DFT results

crystal  case  theory  remark  result
O vacancy near the interface of amorphous SiO2 on single-layer MoS2  SiO2 (amorphous), 6.1 Å in from interface 1, site with silicon coordination 2, μ_e at the valence band top of MoS2 (monolayer), energy referred to O2 molecules  r2SCAN+rVV10  one site in one model; not checked against measurements  ΔE_f, charge state +2 5.88 eV; ΔE_f, charge state +1 6.07 eV; ΔE_f, charge state 0 6.00 eV
CHC on Al/Cu-terminated η2-CuAl(001) (axis setting b < c < a)  -  rev-vdW-DF2  this method missed its lab check  energy of formation from CH4(g) and H2(g) 3.58 eV
HfH(NH)F on the Hf/N-terminated (100) surface of HfN  -  rev-vdW-DF2  this method missed its lab check  reaction energy to form it from solid hafnium and gaseous HF, NH3 and H2 -4.02 eV
F_O in amorphous In-Ga-Zn-O (In:Ga:Zn = 2:3:1)  O site with initial bond lengths O–Ga 1.88 and 2.02 Å, O–Zn 2.12 Å, O–In 2.22 Å, Fermi level at the CBM, chemical potentials from ½F2 and ½O2  DD-PBE0  a learned potential made the glass; not checked against measurements; one site in one model; includes a lasting rearrangement of the glass  ΔE_f (charge +1) -0.52 eV
N vacancy near the interface of SiO2 on Si3N4 (model 2)  depth 2.2 Å in a-Si3N4 from interface 2, site with 3 Si bonds, Fermi level at the a-Si3N4 valence-band maximum, referenced to N2 molecules  HISS  one site in one model; not checked against measurements  ΔE_f, charge state +1 0.36 eV; ΔE_f, charge state 0 4.02 eV; ΔE_f, charge state -1 7.26 eV; ΔE_f, charge state -2 12.37 eV
O vacancy near the interface of a ZrO2 and SiO2 bilayer on Si(001), ZrO2 outermost  0.8 Å into the amorphous SiO2 from interface 3, the second interface of SiO2 with ZrO2, at a site bonded to 1 Si + 2 Zr, Fermi level at the VBM of Si, against O2 molecules  r²SCAN  one site in one model; a nearby site is lower; a lower state of another sort isn't counted; not checked against measurements  ΔE_f, charge state 0 6.18 eV
O vacancy in the vicinity of the a-SiO2/a-ZrO2 interface  0.6 Å deep in a-ZrO2 from interface 2, bonded to 1 Si and 2 Zr, for E_F at the valence band edge of a-ZrO2 and O2 molecules as the reservoir  HISS  one site in one model; the defect moves or rebonds away from this site; a lower structure may be missing; not checked against measurements  ΔE_f, charge state +2 -3.46 eV
RhO adsorbed on Rh(100)  -  optB88-vdW//rev-vdW-DF2  the same calculation in rev-vdW-DF2 missed its lab check  formation energy referenced to solid Rh and gas-phase H2O and H2 1.09 eV